DFT results

magnesium vanadium oxide MgV2O4 (space group Imma), Sb-on-Mg substitution, 1 in 4 / BEEF-vdW (remark: doubtful: it includes the strain energy of another functional's geometry) / substitution energy E_sub: 6.08 eV
NbMo7 (space group P4/mmm), W substituting for Nb, 1 in 4 / HSE06 hybrid DFT (remark: doubtful: it includes the strain energy of another functional's geometry) / substitution energy E_sub: 0.45 eV
iron oxide Fe3O4 (space group Fd-3m), Mo-on-Fe substitution (4-fold site), 1 in 12 / r2SCAN meta-GGA (remark: doubtful) / substitution energy E_sub: -0.23 eV
tin germanide Sn3Ge4 (space group P-1), Tl-on-Sn substitution (site 3 of 3), 1 in 12 / r2SCAN meta-GGA / substitution energy E_sub: 0.76 eV